First-principles data

When Ba₂TeI₂ (R3̄m) is calculated with optB88-vdW, the directionally averaged hole effective mass (harmonic mean) is 0.770 m₀, the polycrystalline shear modulus in the Voigt-Reuss-Hill approximation is 7.34 GPa, the Young's modulus E in the Hill approximation is 18.96 GPa, the C11 is 30.84 GPa and the C12 is 9.86 GPa.

We ran r²SCAN on CaC6 (R-3m) and found that its V/N is 10.3 A^3/atom.

When NiYScSiO₆ (R3) is calculated with PBEsol+U (remark: doubtful: it includes the strain energy of another functional's geometry), the ΔE_mix vs. R3̄ NiY₂SiO₆ and R3̄ NiSc₂SiO₆ is 8.236 meV/atom.

When Hf₂Pd₃Ag (P4mm) is calculated with PET-OMat-S (machine-learned potential), the C44 is 59.34 GPa, the isotropic Poisson ratio (VRH) is 0.349, the polycrystalline longitudinal sound velocity is 4.080 km s⁻¹, the aggregate shear-wave velocity VS is 1.963 km s⁻¹ and the θD from the mean sound velocity is 253.0 K.